Computed values

[r2SCAN ΔSCF] 4H-silicon carbide, F_{C}–C_{Si} center, 4H polytype, charge -1, on the C site with 4 Si at 1.88 to 1.90 Å and the Si site with 4 C at 1.89 to 1.90 Å, atom: C with 3 C at 1.61 to 1.62 Å, part of the defect (remark: such values missed their lab check): core-level C 1s binding-energy shift (relative to the mean over C's sites in the perfect crystal) = 0.77 eV, initial-state part of the C 1s shift (relative to the mean over C's sites in the perfect crystal) = 1.38 eV, final-state (screening) part of the C 1s shift (relative to the mean over C's sites in the perfect crystal) = -0.61 eV
[r2SCAN on HSE06 geometries] wurtzite aluminum nitride (space group P6₃mc), Fe_{Al}, charge +1, spin 2, about C3v symmetry, nucleus: Al with 4 N at 1.88 to 1.94 Å, 3.06 Å from the atom with the most spin, mean of 3 alike (remark: the isotropic part lacks core polarization): isotropic ²⁷Al hyperfine coupling a = 2.47 MHz, axial ²⁷Al hyperfine coupling b (A∥ = a + 2b) = 0.68 MHz
[ωB97X-D3(BJ)] encounter complex in the gas-phase protolytic reaction of BCl₃ with CH₃SH yielding BCl₂SCH₃ and HCl, total electron spin 0: H-Cl distance (bond that the reaction forms) = 3.04 Å, H-Cl Mayer bond order (bond that the reaction forms) = 0.00
[LAK on r2SCAN geometries] amorphous Ga-Zn mixed oxide with a molar Ga-to-Zn ratio of 1:5, Ga atom (bonded to 4 O; 3.57 Å from the defect) at an O vacancy (charge +2; the missing O was bonded to 4 Zn; nearest metals Zn at 2.0 Å, Zn at 2.2 Å, Zn at 2.6 Å, Zn at 2.9 Å and Zn at 3.3 Å) (remark: such values missed their lab check; a learned potential made the glass): quadrupole coupling C_Q of ⁷¹Ga = 15.1 MHz
[optB88-vdW//rev-vdW-DF2] IrCl₃ on Cl-precovered Ir(111) (7.8 Cl/nm²), 1.03 nm² surface supercell (remark: the same calculation in rev-vdW-DF2 missed its lab check on clean surfaces; the layer rearranges into a higher form than its reference, and a lower one may exist; an adsorbed state may be short-lived; it may split as it lands; the search may have missed a lower arrangement of the layer): change in adsorption energy from the clean surface (positive if weaker) = 2.25 eV
[RPBE//rev-vdW-DF2] SiH₂Cl₂* ⟶ SiH₂Cl* + Cl* on a 5.1 nm⁻² F-precovered, Si-terminated IrSi(011) surface (b < a < c), 1.57 nm² surface supercell (remark: it may split as it lands; only an estimate, as no saddle converged; the reactant is unbound in this method, so this means little): activation barrier from the adsorbed reactant = 1.05 eV
[r2SCAN+rVV10] Pd5 adsorbed on single-layer 1T-HfS₂, putative global minimum, unreacted with the surface (remark: this method missed its lab check; this method wrongly makes the bulk metal magnetic): energy per atom relative to the bulk metal = 0.99 eV
[HSE06 on r2SCAN+rVV10 geometries] B3-type GaN with cation-site occupancies of 8.33% Li and 8.33% P, zero external stress, random alloy modelled by one Ga₄₀Li₄P₄N₄₈ SQS (remark: not checked against measurements): energy relative to the wurtzite phase = -57.2 meV per formula unit
[DFT (PBEsol)] indium(III) phosphide (InP) (space group F4̄3m), ordered alloy with magnesium at a site fraction x = 1/8 on the indium sublattice, cell formula In₇MgP₈, SG F4̄3m, charge 0, tensile axis [111], other σij = 0: true tensile stress (at 15% tensile strain) = 11.6 GPa, true tensile stress (at 16.9% tensile strain) = 12.0 GPa, true tensile stress (at 17.5% tensile strain) = 12.0 GPa, true tensile stress (at 18.1% tensile strain) = 11.9 GPa, true tensile stress (at 18.8% tensile strain) = 11.3 GPa, true tensile stress (at 20% tensile strain) = 7.98 GPa
[ωB97M-V//r2SCAN+rVV10] H/GaN(0001̄), reaction AlCH3(g) → AlCH3* (adsorption of a growth species), 75% H coverage of the top-layer atoms, lateral cell area 1.05 nm² (remark: not checked against measurements): adsorption energy (negative if bound) = -1.61 eV
[transition-state theory on rev-vdW-DF2//r2SCAN+rVV10] (1̄11) surface of monoclinic HfO₂, hydroxylated with 2.3 terminal and 2.3 bridging OH per nm², reaction O-H* + O-InMe2* → (O)2InMe* + CH4 (later ligand exchange; following O-H* + InMe3 → O-InMe2* + CH4; the grafted In is bonded to one O and one OH of the surface), 1.31 nm² surface cell (remark: r2SCAN+rVV10 missed its lab check on barriers): log10 of the rate constant of crossing the barrier in s⁻¹ (100 °C) = -5.8, log10 of the rate constant of crossing the barrier in s⁻¹ (200 °C) = -1.8, log10 of the rate constant of crossing the barrier in s⁻¹ (300 °C) = 0.8, log10 of the rate constant of crossing the barrier in s⁻¹ (400 °C) = 2.7
[harmonic transition-state theory on r2SCAN+rVV10//rev-vdW-DF2] elementary step MoO₂(acac)2(ads) → MoO(acac)2(ads) + O(ads) on H-precovered Mo(110) (4.6 H per nm²), 1.75 nm² cell, acac: acetylacetonate (remark: the same calculation in rev-vdW-DF2 missed its lab check on clean surfaces' barriers; an adsorbed state may be short-lived; may be too fast, as any rise to the separated fragments isn't counted): log10 of the forward rate constant in s⁻¹ (200 °C) = 10.2, log10 of the forward rate constant in s⁻¹ (300 °C) = 10.7, log10 of the forward rate constant in s⁻¹ (400 °C) = 11.0